When the reaction Al-N + NH3 → Al-NH2 + H-N of one molecule with one Al-N bond in Al$_{3}$O$_{3}$N in non-crystalline form (in the product, for one typical 1.92 Å Al–N bond, with the attacked Al bonded to 2 O and 2 N and the leaving N to 4 Al at 100°, 101° and 113° to the bond) is calculated with r2SCAN+rVV10 (remark: a learned potential made the glass; other bonds change too), the net Bader charge of the aluminum atom under attack is 2.45 e, the QTAIM charge of the leaving N atom is -2.01 e, the Bader charge of the molecule-derived N is -1.68 e and the partial charge (Bader) on the transferred H is 0.41 e.